{"formula": "Ge₃N₄", "sg": "No. 220", "case": "Nᵢ[0] center, supercell size: 28 atoms", "xc": "PBE0@PBE", "remark": "doubtful", "computed widest band gap in the vicinity of the Fermi level [eV]": 2.101}
{"formula": "ScTaO₄", "sg": "No. 7", "xc": "GGA-PBEsol", "computed widest band gap in the vicinity of the Fermi level [eV]": 2.941, "computed energy of the lowest unoccupied state relative to the highest occupied state [eV]": 2.941}